Calculated properties

crystal	symmetry	system	theory	remark	result	lab value
ordered Hf0.5Ti0.5Ge	Amm2, No. 38	(010) facet, 5.7-Å-thick slab	LDA	-	work function 4.07 eV	-
TaMoS4	P-6m2, No. 187	neutral H interstitial defect, 24-site supercell, all Δμ = 0 relative to the elemental phases	PET-OMat-S (machine-learned potential)	doubtful: it includes the strain energy of another functional's geometry	formation energy -0.13 eV	-
Li6MgCl8	I4/mmm	-	HSE06@PBE	-	theoretical widest gap near the Fermi level 7.575 eV; theoretical gap between filled and empty levels 7.575 eV	-
BiSbSeTe2	R3m	sheet, 1 layer	PBEsol+D3(BJ)	doubtful	electron affinity 4.44 eV	-
KNa2Cl3	Immm	-	PBEsol	-	bulk modulus 22 GPa	-
Ba2K5Sb3	-	(100) thin film, approximately 9 Å thick, indexed in the ordered unit cell, with Rb on the outermost K sites	r2SCAN	-	theoretical band gap 0.00 eV	-
MgSnN2	R3m	neutral Mg-on-Sn antisite, 64-atom cell	PBE+D3(BJ)	-	net spin moment of the cell 1.998 μB; largest spin moment on one atom 0.454 μB	-
CsCl-type RuSc	-	Zr replacing Sc, Zr doping level: 25%	r2SCAN	-	lattice constant a 3.208 Å; mean distance from the doped site to its 8 nearest neighbours 2.778 Å; change in volume per atom 1.334 %	-
C40 Sn2Hf	-	(0001) facet, 10.3-Å-thick slab	PET-OMAD-S (machine-learned potential)	-	surface energy 1.23 J/m²	-
GaSi5N8	P-1, No. 2	far configuration	PBE	-	interaction energy of the pair (negative for attraction) -0.194 eV	-
m-zirconium dioxide	-	(010) facet, 5.2-Å-thick slab	PBE	-	surface energy 2.15 J/m²	ZrO2 (monoclinic, P21/c): mean surface energy = 1.9 J/m² (surface enthalpy, derived from experimental data)
orthorhombic zinc germanium nitride	Pna2_1, No. 33	(100) facet, 8.1-Å-thick slab	HSE06@PBE	-	theoretical smallest direct gap 2.356 eV	bulk ZnGeN2 (Pna21): band gap = 3.3 eV (approximate value)
InSc2Y2N5	I4/mmm, No. 139	-	PBE	-	mean electron effective mass 0.26 electron masses	-
TaTiSi2	R-3m, No. 166	(11-20) facet, 7.2-Å-thick slab	rev-vdW-DF2	doubtful: it includes the strain energy of another functional's geometry	surface energy 2.07 J/m²	-
AlBNAs	P-6m2, No. 187	-	PBE+D3(BJ)	-	highest zone-centre vibration of the computed cell 951.5 cm⁻¹	-
GeI2 (germanium diiodide)	-	atomically thin sheet	PBE	-	electron affinity 3.87 eV	-
NiCu5	C2/m	(010) surface, 3.6 Å film	PBE	-	mean distance to the nearest neighbour 2.457 Å; distance between the film's outermost nuclei 1.787 Å; shortest distance between two atoms 2.448 Å	-
SnSi2Ge3	I-4m2, No. 119	(100) facet, H-terminated 8.2 Å slab	HSEsol	-	electron affinity 3.35 eV	-
Al2GaAs3	P3m1, No. 156	(11-20) facet, 6.0-Å-thick slab	PBEsol	-	electron affinity 5.06 eV	-
L10 titanium aluminide	-	-	PBEsol	-	density of states within about 0.4 eV of the Fermi level 0.890 states/eV per atom	-
Si4GeC3	P3m1, No. 156	-	PET-MAD-S 1.6 (machine-learned potential)	-	formation energy 0.05 eV per atom	-
ordered In0.5Ga0.5Te	P-6m2, No. 187	Fe replacing Ga, sublattice concentration 1/8	PBE+D3(BJ)	doubtful	net spin moment of the cell 3.031 μB	-
Mn4MgO6	P-1, No. 2	-	PBEsol	-	largest spin moment on one atom 3.601 μB	-
rutile titanium dioxide	P4_2/mnm, No. 136	In replacing Ti, +1.2% (001) epitaxial strain, dopant fraction 1/8	LDA (VWN)	-	theoretical widest gap near the Fermi level 1.911 eV; theoretical gap between filled and empty levels 0.000 eV	undoped TiO2 (rutile, P42/mnm): band gap = 3.1 eV
ordered Ta0.5Nb0.5N	Pmma, No. 51	Zr replacing Nb, sublattice concentration 1/8	PBE	-	lattice constant a 5.589 Å; lattice constant b 2.988 Å; lattice constant c 5.177 Å; mean distance from the doped site to its 6 nearest neighbours 2.260 Å; change in volume per atom 0.677 %	-
Co6Ru	C2/m, No. 12	(100) facet, 3.9-Å-thick slab	PBEsol	-	work function 4.60 eV	-
Pd6TeSe5	R32	-	PBEsol	-	volume 18.4 Å³ per atom	-
AgCaP	P-62m, No. 189	Zn replacing Ag, sublattice concentration 1/9	SevenNet-l3i5 (machine-learned potential)	-	substitution energy -0.28 eV	-
VNbAsP	Imm2, No. 44	(100) facet, 6.6-Å-thick slab	SevenNet-0 (machine-learned potential)	-	surface energy 1.61 J/m²	-
GeSi2C2Sn	P3m1, No. 156	B replacing C (site 4 of 4), sublattice concentration 1/12	r2SCAN	-	lattice constant a 3.495 Å; lattice constant c 17.75 Å; mean distance from the doped site to its nearest neighbour 1.945 Å; change in volume per atom 0.470 %	-
Li2HOI	Pnma, No. 62	(001) facet, 6.5-Å-thick slab	r2SCAN	-	surface energy 0.23 J/m²	-
2H-WS2	P63/mmc	-	r2SCAN+D3(BJ)	-	lattice constant a 3.169 Å; lattice constant c 12.40 Å	a = 3.164, c = 12.35 Å (hexagonal P63/mmc)